Simulation summary

When Li₅PCl₂ (P2/m) is calculated with PBE, the mean P–neighbor distance (8 nearest neighbors) is 2.459 Å.